Calculated properties

low-density amorphous InGaZnO4 (5.24 g/cm³), O atom (bonded to 1 In, 1 Ga and 1 Zn; 3.28 Å from the defect) at interstitial H (charge -1; as H on metal; nearest metals In at 1.8 Å, Zn at 2.7 Å, Zn at 2.7 Å, Ga at 2.9 Å and Ga at 3.3 Å) by DFT-r2SCAN (remark: not checked against measurements; a learned potential made the glass; usually not the lowest form at this charge; without the cell's charged background, about 0.2 eV higher per unit of positive charge; with the core hole its sign may differ) => initial-state oxygen 1s core-electron binding energy minus its mean value in the film without defects -0.33 eV, initial-state ΔBE(O 1s) vs. the same atom without the defect -0.21 eV